Simulation summary

| Crystal | Case | Method | Remark | Result |
|---|---|---|---|---|
| gaseous hexacarbonylmolybdenum (Mo(CO)6) | O atom (bonded to C; one of 6 alike), single molecule in vacuum | PBEsol ΔSCF on r2SCAN+rVV10 geometries | its lab check passed, but lacked some of these elements | core-level O 1s binding energy (from the vacuum level, calibrated to one measured line) 539.79 eV; core-level O 1s binding-energy shift (relative to O bonded to 2 H in gaseous H2O) -0.11 eV |
| Co/Si-terminated CoSi2(110) with an adlayer of F atoms | supercell area of 1.21 nm² | rev-vdW-DF2 | lies above a mixture of thinner and denser layers in rev-vdW-DF2 | work function (4.9 per nm²) 5.92 eV; mean Bader charge per adsorbate (4.9 per nm²) -0.85 e |